Computed values

LaGaO3/SrHf0.25Ge0.75O3 on SrHf0.25Ge0.75O3(001) by a dielectric-dependent hybrid + spin-orbit coupling (remark: this method failed a lab check: barrier for electrons) → electron barrier from the first layer into the second -1.238 eV